With r2SCAN+rVV10, we obtain for 2,4-pentanedione (enol tautomer) on bare Cu(100) (undissociated, 0.99 molecules/nm²) a shortest C(adsorbate)-Cu(surface) bond length of 2.06 angstrom, a shortest O(adsorbate)-Cu(surface) bond length of 2.00 angstrom, a largest change in d(C–O) from the free to the adsorbed molecule of 0.105 angstrom, a largest change in d(C–C) from the free to the adsorbed molecule of 0.078 angstrom and a largest change in d(O–H) from the free to the adsorbed molecule of -0.028 angstrom.